Simulation summary

ZnInGaO₄ (indium gallium zinc oxide) [R3m], Se_{O} defect, on the 3a site with 1 Ga + 3 Zn neighbours at a mean 1.98 Å / DFT-r2SCAN / d_min(Se–O), q = +6 1.73 Å / off-centre displacement of the Se atom at charge +6 1.80 Å / d_min(Se–O), q = +2 1.92 Å / off-centre displacement of the Se atom at charge +2 0.95 Å / d_min(Se–Zn), q = +1 2.35 Å / off-centre displacement of the Se atom at charge +1 0.30 Å
polar orthorhombic zirconia, Se_{O} defect, on the 4a site with 3 Zr + 1 O neighbours at a mean 2.23 Å / DFT-HSE06 (remark: this charge state isn't settled) / d_min(Se–O), q = +4 1.77 Å / off-centre displacement of the Se atom at charge +4 1.31 Å / d_min(Se–O), q = +2 1.84 Å / off-centre displacement of the Se atom at charge +2 0.18 Å / d_min(Se–Zr), q = 0 2.44 Å / off-centre displacement of the Se atom at charge 0 0.50 Å
rutile (titanium dioxide), Se_{O} defect / DFT-HSE06 / d_min(Se–O), q = +6 1.69 Å / off-centre displacement of the Se atom at charge +6 1.59 Å / d_min(Se–O), q = +4 1.72 Å / off-centre displacement of the Se atom at charge +4 1.52 Å / d_min(Se–Ti), q = 0 2.38 Å / off-centre displacement of the Se atom at charge 0 0.52 Å